compound	space group	case	functional	remark	DOS near EF (about ±0.2 eV) [states/eV per atom]
TaSnSe₂S₂	-	isolated sheet	PW91	-	0.365
MnP-type FeAs	Pnma	at 5 GPa	r²SCAN	doubtful	0.086